{"compound": "O15Pb5TiZr4", "space_group": "Cm", "system": "n-type conduction", "method": "HSE06 + SOC", "Seebeck coefficient α for a doping density of 1e+18/cm³ at 300 K [uV/K]": -487, "Seebeck coefficient α for a doping density of 1e+19/cm³ at 300 K [uV/K]": -292, "Seebeck coefficient α for a doping density of 1e+20/cm³ at 300 K [uV/K]": -118, "Seebeck coefficient α for a doping density of 1e+21/cm³ at 300 K [uV/K]": -31}
{"compound": "Ca5Ga2Sb6", "space_group": "Pbam", "system": "hole transport", "method": "r²SCAN + SOC", "remark": "The undoped crystal's own electrons and holes change the coefficient by 10 μV/K or more up to 10¹⁹ per cm³ at 300 K, up to 10²⁰ at 600 K and up to 10²⁰ at 900 K, and the second set's often at heavier doping and lower temperature too. Those values, of which some even have their sign reversed, hang on the gap, and on giving electrons and holes the same relaxation time. r2SCAN usually makes a gap too narrow. HSE06 gives these bands a gap of 0.30 eV", "Seebeck coefficient α for a doping density of 1e+18/cm³ at 300 K [uV/K]": 3, "Seebeck coefficient α for a doping density of 1e+21/cm³ at 300 K [uV/K]": 8}
{"compound": "MgO", "space_group": "P6_3/mmc", "system": "n-type conduction", "method": "r²SCAN + SOC", "Seebeck coefficient α for a doping density of 1e+18/cm³ at 300 K [uV/K]": -384, "Seebeck coefficient α for a doping density of 1e+19/cm³ at 300 K [uV/K]": -196, "Seebeck coefficient α for a doping density of 1e+20/cm³ at 300 K [uV/K]": -63}
{"compound": "C4H2KN3O", "space_group": "P2_1/c", "system": "n-type conduction", "method": "r²SCAN + SOC", "remark": "The electrons are so heavy that they may hop rather than move in bands, which the calculation assumes", "Seebeck coefficient α for a doping density of 1e+18/cm³ at 300 K [uV/K]": -725, "Seebeck coefficient α for a doping density of 1e+19/cm³ at 300 K [uV/K]": -527, "Seebeck coefficient α for a doping density of 1e+20/cm³ at 300 K [uV/K]": -330, "Seebeck coefficient α for a doping density of 1e+21/cm³ at 300 K [uV/K]": -138}